With GGA-PBEsol, we obtain for TiHfO4 in C2/m, no. 12 a unit-cell parameter a of 10.80 Å, a b-axis lattice constant of 3.918 Å, a c lattice constant of 7.693 Å, a ρ_calc of 6.327 g/cc, a mean nearest-neighbour distance of 1.945 Å and a lattice angle β of the conventional cell of 110.6 degrees. In experiments on TiHfO4 (Pbcn), the density is 7.21 g/cm³.

With PBE+D3(BJ), we obtain for W3NbSe2S2Te4 in Pm, no. 6 a unit-cell parameter a of 5.872 Å, a b-axis lattice constant of 3.369 Å, a c lattice constant of 13.19 Å and a lattice angle β of the conventional cell of 90.61 degrees.

Calculations on fluorine incorporated on the oxygen sublattice (site 3 of 4) in ZnMg7O8 in Cmmm, no. 65 (1 out of 16) with LDA yield a unit-cell parameter a of 5.973 Å, a b-axis lattice constant of 11.94 Å, a c lattice constant of 4.195 Å, a ⟨dNN⟩ (dopant site, 6-fold coordination) of 2.204 Å and a change in cell volume per atom of 3.123 %.

Calculations on Be4ReGa in F-43m with GGA-PBEsol yield a unit-cell parameter a of 6.170 Å.